Simulation summary

Compound  Space group  System  Theory  Remark  Result
ZnY<sub>8</sub>As<sub>3</sub>Te<sub>4</sub>  R-3m, #166  Al substituting for As, 1 out of 6  DFT (LDA)  doubtful: it includes the strain energy of another functional's geometry  ΔE<sub>sub</sub> 3.44 eV
CuMg<sub>5</sub>  P-62m, #189  -  DFT-PBEsol  -  formation energy 0.03 eV per atom
ZrHf<sub>3</sub>P<sub>4</sub>  P3m1, #156  neutral P vacancy defect (site 2 of 4), supercell size: 32 atoms  vdW-DF-cx  -  density of electronic states g(E) within roughly 0.4 eV on either side of the Fermi level 0.343 states/eV per atom
h-Al<sub>2</sub>Ti  -  Co substituting for Al (site 3 of 3), 1 out of 24  r2SCAN+rVV10  -  ΔE<sub>sub</sub> 0.84 eV
AlNi<sub>3</sub>  Pmmn, #59  (1 0 0)-oriented surface, 8.1 Å thick  SCAN+rVV10  doubtful: it includes the strain energy of another functional's geometry  surface energy per unit area 2.41 J/m²
Bi<sub>3</sub>In<sub>4</sub>  R-3, #148  neutral antisite Bi on the In sublattice (site 1 of 3), supercell size: 28 atoms  DFT (LDA)  -  density of electronic states g(E) within roughly 0.4 eV on either side of the Fermi level 0.500 states/eV per atom
BaSrO2  P-6m2  P substituting for O, 1 in 18  DFT-r2SCAN  -  cell length a 3.730 Å; unit-cell edge length c 6.478 Å; avg. dopant–NN distance (6 neighbors) 2.909 Å; lattice volume change on a per-atom basis 4.158 %
Pt<sub>2</sub>SrSi  P6<sub>2</sub>22, #180  -  PET-OMAD-S (machine-learned potential)  -  bulk modulus B 126 GPa
Ni<sub>8</sub>Co<sub>4</sub>Y  C2/m, #12  neutral Ni vacancy defect (14-fold site), supercell size: 26 atoms, reference: pure elements  r2SCAN+rVV10  doubtful: it includes the strain energy of another functional's geometry  defect formation enthalpy ΔH<sub>f</sub> 1.61 eV
Cs2ZnSi  Cmcm  Ag substituting for Zn, 1 in 8  DFT-r2SCAN  -  cell length a 11.53 Å; cell length b 7.900 Å; unit-cell edge length c 6.711 Å; avg. dopant–NN distance (2 neighbors) 2.467 Å; lattice volume change on a per-atom basis 0.311 %
Ca5YAg3  Amm2  -  DFT-r2SCAN  -  average bond length from Y to its 4 closest atoms 3.274 Å
Sn<sub>4</sub>Pb<sub>4</sub>Se<sub>2</sub>Te<sub>3</sub>S<sub>3</sub>  C2/m, #12  -  PET-OMAD-S (machine-learned potential)  -  average volume per atom 28.2 A^3/atom
Sn4As3S  Cmmm  -  v2-sregTM  doubtful: the cell's symmetry or starting geometry may have kept it from a lower structure  density of electronic states g(E) within roughly 0.4 eV on either side of the Fermi level 0.418 states/eV per atom
Au8In2Ge  Immm  (001) surface, 5.9 Å film  TM  -  calculated electronic band gap 0.00 eV
Fe<sub>2</sub>Nb<sub>2</sub>Sc<sub>2</sub>Si<sub>3</sub>Ge  Cm, #8  -  r2SCAN+rVV10  -  density of electronic states g(E) within roughly 0.4 eV on either side of the Fermi level 0.707 states/eV per atom; ΔH<sub>mix</sub> relative to ScNbFeSi<sub>2</sub> (C2/m) and ScNbFeGe<sub>2</sub> (C2/m) 32.69 meV/atom
GaAuPd<sub>2</sub>Sc<sub>4</sub>  R-3m, #166  (10-10)-oriented surface, 6.7 Å thick  DFT-PBEsol  -  density of electronic states g(E) within roughly 0.2 eV on either side of the Fermi level 0.682 states/eV per atom